We ran r2SCAN+rVV10 on triclinic C6H13N3O9S2 [P-1, triclinic] and found that its electrons per atom (filled shells, C 2p) is 2.6, its band centre from the valence band top (filled shells, C 2p) is -5.10 eV, its electrons per atom (filled shells, H 1s) is 0.5, its band centre from the valence band top (filled shells, H 1s) is -6.71 eV, its electrons per atom (filled shells, O 2p) is 4.8 and its band centre from the valence band top (filled shells, O 2p) is -2.68 eV. We ran r²SCAN on monoclinic Y4CoSn [C2/c, monoclinic] and found that its electrons per atom (filled shells, Sn 5p) is 3.2 and its band centre from the Fermi level (filled shells, Sn 5p) is -2.13 eV. When hexagonal YMg3P3 [P6_3/mmc, hexagonal] is calculated with r²SCAN, the electrons per atom (filled shells, Y 4d) is 1.9, the electrons per atom (filled shells, P 3p) is 4.8 and the band centre from the valence band top (filled shells, P 3p) is -1.94 eV. When monoclinic ordered Hf0.5Zr0.5IrSb [Pm, monoclinic] is calculated with r²SCAN, the electrons per atom (filled shells, Hf 5d) is 3.0, the band centre from the valence band top (filled shells, Hf 5d) is -2.41 eV, the electrons per atom (filled shells, Zr 4d) is 3.0, the band centre from the valence band top (filled shells, Zr 4d) is -2.25 eV, the electrons per atom (filled shells, Ir 5d) is 8.1 and the band centre from the valence band top (filled shells, Ir 5d) is -2.87 eV. When cubic double perovskite Sr2GaSbO6 is calculated with r²SCAN, the electrons per atom (filled shells, Ga 4s) is 0.4, the band centre from the valence band top (filled shells, Ga 4s) is -6.77 eV, the electrons per atom (filled shells, Ga 4p) is 0.8, the band centre from the valence band top (filled shells, Ga 4p) is -4.25 eV, the electrons per atom (filled shells, Sb 5s) is 0.6 and the band centre from the valence band top (filled shells, Sb 5s) is -8.22 eV. When tetragonal FePt9Sn2 [P4/mmm, tetragonal] is calculated with r²SCAN, the electrons per atom (filled shells, Fe 3d) is 6.3, the band centre from the Fermi level (filled shells, Fe 3d) is -4.49 eV, the electrons per atom (filled shells, Pt 5d) is 9.0, the band centre from the Fermi level (filled shells, Pt 5d) is -3.52 eV, the electrons per atom (filled shells, Sn 5s) is 1.4 and the band centre from the Fermi level (filled shells, Sn 5s) is -8.23 eV. We ran r2SCAN+rVV10 on KHC4O4F2 [Pbcm] and found that its electrons per atom (filled shells, K 3p) is 6.0, its band centre from the valence band top (filled shells, K 3p) is -10.55 eV, its electrons per atom (filled shells, H 1s) is 0.4, its band centre from the valence band top (filled shells, H 1s) is -8.27 eV, its electrons per atom (filled shells, C 2p) is 2.1 and its band centre from the valence band top (filled shells, C 2p) is -5.71 eV. When tetragonal ordered Li2Ge0.5Si0.5VO5 [P-4m2, tetragonal] is calculated with r2SCAN+U, the electrons per atom (filled shells, Ge 4s) is 0.5, the band centre from the valence band top (filled shells, Ge 4s) is -8.47 eV, the electrons per atom (filled shells, Ge 4p) is 1.0, the band centre from the valence band top (filled shells, Ge 4p) is -5.56 eV, the electrons per atom (filled shells, V 3d) is 3.0 and the band centre from the valence band top (filled shells, V 3d) is -3.56 eV. We ran r²SCAN on GdSb3O9 [P21/m] and found that its electrons per atom (filled shells, Sb 5p) is 1.1, its band centre from the valence band top (filled shells, Sb 5p) is -4.96 eV, its electrons per atom (filled shells, O 2p) is 5.0 and its band centre from the valence band top (filled shells, O 2p) is -2.61 eV. When tetragonal CaZrNbIr2 [I-4m2, tetragonal] is calculated with r²SCAN, the electrons per atom (filled shells, Zr 4d) is 3.1, the band centre from the Fermi level (filled shells, Zr 4d) is -2.54 eV, the electrons per atom (filled shells, Nb 4d) is 4.3, the band centre from the Fermi level (filled shells, Nb 4d) is -2.36 eV, the electrons per atom (filled shells, Ir 5d) is 8.0 and the band centre from the Fermi level (filled shells, Ir 5d) is -3.20 eV. We ran r2SCAN+U+rVV10 on Cs2RbMnCl6 [I4/mmm] and found that its electrons per atom (filled shells, Cl 3p) is 5.6 and its band centre from the valence band top (filled shells, Cl 3p) is -1.97 eV. We ran r²SCAN on orthorhombic Ba2Pd5As4 [Fmmm, orthorhombic] and found that its electrons per atom (filled shells, Ba 5p) is 6.0, its band centre from the Fermi level (filled shells, Ba 5p) is -13.90 eV, its electrons per atom (filled shells, Pd 4d) is 9.3, its band centre from the Fermi level (filled shells, Pd 4d) is -3.22 eV, its electrons per atom (filled shells, As 4s) is 1.7 and its band centre from the Fermi level (filled shells, As 4s) is -11.42 eV.